Simulation summary

r²SCAN gives Ga₆Ba₄O₁₂S (I4̄3m, no. 217) (evaluated at temperature T = 300 K) a lattice thermal conductivity (kL) of 1.1 W m-1 K-1, an isotope-pure lattice thermal conductivity (LTC) of 1.1 W m-1 K-1, a κL at 100 nm grain size of 0.96 W m-1 K-1, a phononic thermal diffusivity of 0.68 mm²/s, a CV of 1.66 MJ/(m³ K) and a heat-capacity-weighted relative anharmonic linewidth (% of phonon frequency) of 5.7.

r²SCAN gives Zn₂CuF₆ (P2₁/c, no. 14) (evaluated at temperature T = 300 K) a lattice thermal conductivity (kL) of 2.8 W m-1 K-1, an isotope-pure lattice thermal conductivity (LTC) of 2.8 W m-1 K-1, a κL at 100 nm grain size of 2.4 W m-1 K-1, a phononic thermal diffusivity of 0.94 mm²/s, a CV of 2.95 MJ/(m³ K) and a heat-capacity-weighted relative anharmonic linewidth (% of phonon frequency) of 5.2.